Ru(Me-amd)2(CO) adsorbed on Ru/Si-terminated CsCl-type RuSi(110) (Me-amd: N,N'-dimethylacetamidinate) was studied in rev-vdW-DF2, where its total net Bader charge summed over the adsorbate atoms equals -0.80 e, its work function shift on adsorption at 1 adsorbate per 1.7 nm² equals -1.35 eV and its highest-frequency harmonic mode of the adsorbate equals 3061 cm^-1. Within rev-vdW-DF2, atomic Cl adsorbed on Al-terminated θ-CuAl2(001) precovered with 4.1 CH3 per nm² (1.46 nm² cell) (remark: the surface itself rearranges) is found to have a total net Bader charge summed over the adsorbate atoms of -0.89 e, a ΔWF on adsorption of 0.02 eV and a highest-frequency harmonic mode of the adsorbate of 215 cm^-1. Within r2SCAN+rVV10, Al(NMe2)3 adsorbed on amorphous HfO2 with 6.7 OH per nm² (intact molecule, surface coverage 0.84 nm^-2) (remark: one small patch, and a learned potential made the glass; at best metastable, as a reacted form is lower in r2SCAN+rVV10) is found to have a q_ads (Bader, net) of 0.17 e and an E_vac(after adsorption) − E_vac(before adsorption) of -0.17 eV. Within r2SCAN+rVV10, SiMe3(OMe) adsorbed on Ir(111), with a quarter layer of O in fcc hollows (2×2) (intact molecule, surface coverage 0.98 nm^-2) (remark: a bond of the surface opens) is found to have a q_ads (Bader, net) of 0.10 e and an adsorbate-induced work-function shift, Δφ of -1.24 eV. Within rev-vdW-DF2, Sc(cyclo[C(CH2)CHCHCHCH])(MeCp) adsorbed on Al/Sc-terminated Al3Sc(111) is found to have a total net Bader charge summed over the adsorbate atoms of -0.43 e, a work function shift on adsorption at 1 adsorbate per 2.03 nm² of -0.58 eV and a highest-frequency harmonic mode of the adsorbate of 3149 cm^-1. Within rev-vdW-DF2, CO2 adsorbed on Mo(110) precovered with 6.2 O per nm² (1.12 nm² cell) is found to have a total net Bader charge summed over the adsorbate atoms of -1.18 e, a ΔWF on adsorption of 0.40 eV and a highest-frequency harmonic mode of the adsorbate of 1340 cm^-1. Within rev-vdW-DF2, CHCHCCO adsorbed on Ru(10-15) is found to have a total net Bader charge summed over the adsorbate atoms of -1.29 e, a work function shift on adsorption at 1 adsorbate per 1.35 nm² of -0.11 eV and a highest-frequency harmonic mode of the adsorbate of 3000 cm^-1. Within r2SCAN+rVV10, CoCp(CO)2 adsorbed on hydroxylated anatase TiO2(001), with 4.7 terminal OH per nm² (coverage 0.78 per nm², intact) (remark: the real surface's reconstruction is left out) is found to have a q_ads (Bader, net) of 0.03 e and an E_vac(after adsorption) − E_vac(before adsorption) of -0.50 eV.